Q: What does HSE06 give for an O vacancy near the interface of Al2O3 on As-terminated GaAs(001) (1.8 Å into the amorphous Al2O3 from interface 1, the upper As-terminated (001) face of GaAs against Al2O3, at a site bonded to 3 Al) (remark: one site in one model; one charge is only metastable; the glass itself may hold the carrier; this method missed its lab check; includes rebonding)?
A: The vertical level above valence band of GaAs (charge -2 to -1) is 0.08 eV, the relaxation energy after the vertical transition (charge -2 to -1) is 1.34 eV and the mass-weighted displacement ΔQ between the charge states (-1/-2) is 8.2 amu^½ Å.

Q: What does HSE06 give for arsenic vacancy (V_As) in the vicinity of the HfO$_2$/GaAs(110) interface (d = 0.9 Å from interface 1 on the GaAs side, upper GaAs (110) face contacting HfO$_2$, 3×Ga + 1×Hf coordination) (remark: one site in one model; a metastable level; this method missed its lab check)?
A: The vertical level above valence band of GaAs (charge +3 to +2) is 0.87 eV, the relaxation energy after the vertical transition (charge +3 to +2) is 0.58 eV, the vertical level above valence band of GaAs (charge +2 to +3) is -0.34 eV, the relaxation energy after the vertical transition (charge +2 to +3) is 0.63 eV and the mass-weighted displacement ΔQ between the charge states (+3/+2) is 6.5 amu^½ Å.